We ran PBEsol on a neutral oxygen vacancy defect (Vac_O) (site 3 of 4) in GeO₈Si₂Sn (C2) (24 atoms per supercell, pure elements as reference) and found that its formation energy is 3.96 eV.

We ran PBE+D3(BJ) on a two-dimensional crystal of CuO₂Sn (P4mm) (2L) and found that its work function is 5.12 eV.